{"compound": "CoPtNiAl3", "space_group": "P4mm", "method": "DFT-PBEsol", "atomic volume [Å³ per atom]": 12}